Calculated properties

YSBr (space group Pmmn) | an independent-particle absorption spectrum (r2SCAN, shifted to HSE06's gap) | birefringence at a wavelength of 589 nm 0.139 | refractive index at 589 nm 2.12 | theoretical offset of the absorption edge above E_g 0.33 eV
K2P2S6 (space group Immm) | an independent-particle absorption spectrum (r2SCAN+rVV10, shifted to HSE06's gap) | birefringence at a wavelength of 589 nm 0.259 | refractive index at 589 nm 2.21 | theoretical offset of the absorption edge above E_g 0.28 eV
K2Al2Sb2O7 (space group P-3m1) | an independent-particle absorption spectrum (r2SCAN, shifted to HSE06's gap) | birefringence at a wavelength of 589 nm 0.074 | refractive index at 589 nm 1.80 | theoretical offset of the absorption edge above E_g 0.25 eV
LiCaAl3N4 (space group I41/a) | an independent-particle absorption spectrum (r2SCAN, shifted to HSE06's gap) | birefringence at a wavelength of 589 nm 0.054 | refractive index at 589 nm 2.13 | theoretical offset of the absorption edge above E_g 0.47 eV
CaAsS3 (space group P2_1/c) | an independent-particle absorption spectrum (r2SCAN, shifted to HSE06's gap) | birefringence at a wavelength of 589 nm 0.069 | refractive index at 589 nm 2.53 | theoretical offset of the absorption edge above E_g 0.13 eV
Si3Cl4F6 (space group P-1) | an independent-particle absorption spectrum (r2SCAN+rVV10, shifted to HSE06's gap) | birefringence at a wavelength of 589 nm 0.194 | refractive index at 589 nm 1.61 | theoretical offset of the absorption edge above E_g 0.00 eV
Cd3Zn2(PO4)2 (space group P2_1/c) | an independent-particle absorption spectrum (r2SCAN+rVV10, shifted to HSE06's gap) | birefringence at a wavelength of 589 nm 0.976 | refractive index at 589 nm 2.52 | theoretical offset of the absorption edge above E_g 0.34 eV
monoclinic Cu2SiS3 | an independent-particle absorption spectrum (r2SCAN+rVV10, shifted to HSE06's gap) | birefringence at a wavelength of 589 nm 0.099 | refractive index at 589 nm 2.91 | theoretical offset of the absorption edge above E_g 0.12 eV